Crystal  Symmetry  Theory  Theoretical band gap [eV]
ordered PbGeS0.5Te1.5  R3m, #160  DFT (PBEsol)  0.5